{"compound": "Ca3Cu3Ge", "space_group": "C2/m, monoclinic", "method": "r²SCAN", "ρ × λ (worst axis) [×10⁻¹⁶ Ω m²]": 59.5}
{"compound": "Ca2Cu3", "space_group": "Immm, orthorhombic", "method": "r²SCAN", "density of states at the Fermi level [per eV per atom]": 0.46}
{"compound": "Pd7Ag3", "space_group": "C2/m, monoclinic", "method": "r²SCAN", "E_f [eV per atom]": -0.03}
{"compound": "Y2PtAu3Ga4", "space_group": "P-4m2, tetragonal", "method": "r²SCAN", "main component V_zz of the EFG tensor at Y [×10²¹ V/m²]": 2.67, "quadrupole asymmetry parameter for yttrium": 0.29}
{"compound": "LaFe2SiC", "space_group": "Cmcm, orthorhombic", "method": "r²SCAN", "maximum local spin magnetic moment μ_spin within a sphere [μB]": 2.19, "energy of the lowest competing magnetic order relative to the lowest altermagnetic order [meV per magnetic atom]": -156}
{"compound": "Ta3Au2", "space_group": "I4/mmm, tetragonal", "method": "r²SCAN", "Ta 5d orbital occupancy per atom": 4.0, "centroid of the occupied Ta 5d PDOS (E_F = 0) [eV]": -2.20, "Au 5d orbital occupancy per atom": 9.5, "centroid of the occupied Au 5d PDOS (E_F = 0) [eV]": -5.40}
{"compound": "TiOF (titanium(III) oxyfluoride)", "space_group": "P2/m, monoclinic", "method": "r2SCAN+U", "shear modulus μ [GPa]": 78.1, "Young's modulus [GPa]": 204, "Poisson's coefficient ν": 0.31, "D_calc [g/cm^3]": 4.13, "bulk modulus [GPa]": 175, "elastic anisotropy (universal index)": 2.7, "observed": "TiOF (rutile, P42/mnm): density = 4.22 g/cm³ (X-ray density, X-ray cell)"}
{"compound": "AcSAt", "space_group": "R-3m, rhombohedral", "method": "r2SCAN shifted to the HSE06 gap + spin-orbit coupling", "long-wavelength refractive index": 2.23, "electronic part of the relative permittivity (ε_el)": 4.98, "n(589 nm)": 2.35, "long-wavelength Δn": 0.029, "birefringence at 589 nm": 0.037, "V-number": 14}